Formula & Space group & System & Method & Result \\
\hline
Mg$_{3}$CdTe$_{4}$ & P-43m, #215 & Li substituting for Mg (LiMg), ordered alloy & r²SCAN+rVV10 & nearest-neighbour distance d$_{NN}$ of Li (neighbour: Te), charge +1 2.61 Å; Δr(Li) from the lattice site, q = +1 0.55 Å; nearest-neighbour distance d$_{NN}$ of Li (neighbour: Te), charge 0 2.67 Å; Δr(Li) from the lattice site, q = 0 0.22 Å \\
hexagonal MoTe$_{2}$ & - & Li interstitial (Li$_{\mathrm{i}}$) & DD-RSH-CAM & nearest-neighbour distance d$_{NN}$ of Li (neighbour: Te), charge 0 2.73 Å \\